First-principles data

* orthorhombic ScTaCdAs (Pmmn), same cell size and shape as ScTaZnAs: PBEsol density of states within about 0.2 eV of the Fermi level 0.574 states/eV per atom
* trigonal GaAlBi₂ (P3m1), +2% equibiaxial strain in (0001): PBEsol+D3(BJ) (remark: doubtful) density of states within about 0.2 eV of the Fermi level 0.050 states/eV per atom